Simulation summary

rhombohedral Ca3Pb4Se7 (#146), carriers: holes
functional: HSE06 with spin-orbit coupling where it matters, averaged at 300 K, over all directions
HSE06 mean hole effective mass mh*: 0.46 m_0

CaMgTe2 (P-3m1)
functional: HSE06 with spin-orbit coupling where it matters, averaged at 300 K, over all directions
HSE06 mean hole effective mass mh*: 0.57 m_0